{"formula": "V8Ru", "sg": "I4/mmm", "xc": "PBEsol", "density of states within about 0.4 eV of the Fermi level [states/eV per atom]": 1.196}
{"formula": "trigonal NbLi2F6", "sg": "P-31m", "xc": "PBEsol+DMFT", "largest lasting moment of a d shell in the paramagnet [μB]": 0.941, "largest instantaneous moment of a d shell [μB]": 1.330}
{"formula": "Co2AuCu3Sn6", "sg": "P312", "case": "(11-20) surface, 10.6 Å film", "xc": "HSE06", "work function [eV]": 4.4}
{"formula": "orthorhombic CuZrHfSi4 (001) surface", "sg": "Cmcm", "case": "slab thickness = 7.3 Å", "xc": "HSE06", "work function [eV]": 4.3}
{"formula": "trigonal GeTe2 (germanium ditelluride)", "sg": "P-3m1", "xc": "r2SCAN+rVV10", "lattice constant a [Å]": 4.165, "lattice constant c [Å]": 5.433, "density [g/cm³]": 6.669, "mean distance to the nearest neighbour [Å]": 2.896, "mean distance from Ge to its 6 nearest neighbours [Å]": 2.896}
{"formula": "monoclinic FeSeS", "sg": "P2/m", "xc": "PBEsol+DMFT", "largest lasting moment of a d shell in the paramagnet [μB]": 0.000, "largest instantaneous moment of a d shell [μB]": 1.488}
{"formula": "orthorhombic Al3Ga4As7", "sg": "Imm2", "xc": "r2SCAN0", "calculated widest gap near the Fermi level [eV]": 2.702, "calculated gap between filled and empty levels [eV]": 2.702}
{"formula": "monoclinic SnCuPd4 (010) surface", "sg": "C2/m", "case": "slab thickness = 8.6 Å", "xc": "PBEsol", "work function [eV]": 4.6}